Computed values

Ca2Cl2SiSr [No. 71], on the lattice of SrPb2SiCl2 / r2SCAN+rVV10 (remark: without LO-TO splitting) / highest zone-center phonon: 294 cm-1
In6O12W [No. 148], -1.2% uniaxial strain along [0001] / DFT (LDA) / theoretical band gap: 2.06 eV
ordered Ti4Zn0.5Cd0.5 [No. 65] / PET-MAD-S 1.6 (machine-learned potential) / formation energy: -0.04 eV/atom
AuBrClINa4 [No. 10] / DFT-r2SCAN / mean electronic relative permittivity: 3.458 / long-wavelength refractive index (mean over directions): 1.860
Li3Lu2Pt3ScSi3 [No. 44] / DFT-HSE06 / theoretical band gap: 1.35 eV
In3Li [No. 139] / PET-OMAD-S (machine-learned potential) / lowest optical phonon at the zone centre (negative if imaginary): 72.98 cm⁻¹
AuInNiPd [No. 47], -2% biaxial strain in the (001) plane / DFT-HSE06 / lowest optical phonon at the zone centre (negative if imaginary): 90.56 cm⁻¹
Mg2Cd4TeSSe4 [C2/m], -1.5% biaxial strain in the (001) plane / SevenNet-l3i5 (machine-learned potential) / volume: 22.9 Å³/atom
Al2In2N2PAs [Pmm2] / DFT-r2SCAN / volume: 17.8 Å³/atom
AlAsBSb [No. 25], +1% biaxial strain in the (001) plane / SCAN / volume: 21.0 Å³/atom
Ba2HfTaO6 [Fm-3m] / DFT-PBEsol / density of states within about 0.2 eV of the Fermi level: 0.193 states/eV per atom / shear modulus (Hill average): 94.83 GPa / Young's modulus (Hill average): 242.4 GPa / elastic constant C11: 359.6 GPa / elastic constant C12: 93.09 GPa / elastic constant C44: 75.31 GPa
La2OSe2 [No. 72] / DD-PBE0+SOC / theoretical smallest direct gap: 1.887 eV
ordered Mg0.2Zn0.8O [No. 119] / DFT-PBEsol / elastic Debye temperature: 415.1 K
CuNa2O2Tl [No. 107] / DFT-PBEsol / lowest optical phonon at the zone centre (negative if imaginary): 25.50 cm⁻¹
Al4Co5Sn [No. 123] / MACE-MPA-0 (machine-learned potential) / elastic constant C44: 108.2 GPa / Poisson's ratio (Hill average): 0.286 / longitudinal speed of sound in a polycrystal: 6.522 km/s / transverse speed of sound in a polycrystal: 3.570 km/s / elastic Debye temperature: 514.2 K
Ba3In4O9 [No. 148] / r2SCAN+rVV10 / volume: 15.3 Å³/atom
O8Pb2SiSn [No. 71], on the lattice of SnGe2SiO8 / DFT-HSE06 / theoretical smallest direct gap: 3.866 eV
SrLa2HfO6 [R3] / HISS / lowest optical phonon at the zone centre (negative if imaginary): 112.1 cm⁻¹
delafossite CuO2Sc [No. 166], +0.5% biaxial strain in the (11-20) plane / optB88-vdW / lowest optical phonon at the zone centre (negative if imaginary): 116.0 cm⁻¹
ZrTiFeAl3 [R3m] / EAM (force field) (remark: doubtful: it relaxed to a cell whose proportions differ from the given one's by over 8%) / volume: 16.4 Å³/atom
Ag2BGaO4 [No. 82], +0.75% biaxial strain in the (001) plane / DFT-HSE06 / theoretical band gap: 2.04 eV
Ag2KRbTe2 [No. 164] / DFT-PBEsol / lowest optical phonon at the zone centre (negative if imaginary): 35.73 cm⁻¹
MgTi2Pt3 [P4/mmm] / SOGGA / density of states within about 0.2 eV of the Fermi level: 0.782 states/eV per atom
ordered Hg0.75Zn0.25S [No. 160] / HISS / electron effective mass: 0.12 m_e
stannite copper cadmium germanium selenide, -1.2% biaxial strain in the (001) plane / DFT-r2SCAN / energy relative to the unstrained cell: 1.511 meV/atom / mean in-plane stress, positive in tension: -0.886 GPa
L12-ordered Fe3Pt, -3% biaxial strain in the (111) plane / DFT-HSE06 (remark: doubtful: the cells may be in different spin or electronic states, so their differences needn't come from the stated change; without LO-TO splitting) / highest zone-center phonon: 296 cm-1
Ba2F2OSe2Zn2 [No. 139] / DFT-PBEsol / lowest optical phonon at the zone centre (negative if imaginary): 42.35 cm⁻¹
BeZn2STeSe [C2] / DFT-r2SCAN / volume: 21.5 Å³/atom
zincblende magnesium telluride, +2.4% uniaxial strain along [110] / DFT (LDA) / energy relative to the unstrained cell: 1.837 meV/atom / uniaxial stress, positive in tension: 0.790 GPa
CoNi2Pd [No. 160], +2.4% biaxial strain in the (0001) plane, other dimensions held / rMS-RPBEl / density of states within about 0.2 eV of the Fermi level: 1.162 states/eV per atom / mean Fermi velocity: 2.983 10⁵ m/s / spin polarisation near the Fermi level: -69.29 % / largest spin moment on one atom: 1.987 μB
titanium [No. 191], -2.4% uniaxial strain along [1-100] / SG4 (remark: without LO-TO splitting) / highest zone-center phonon: 226 cm-1
silver(I) dicyanamide [No. 62], +2% biaxial strain in the (001) plane / DFT-PBEsol (remark: without LO-TO splitting) / highest zone-center phonon: 2335 cm-1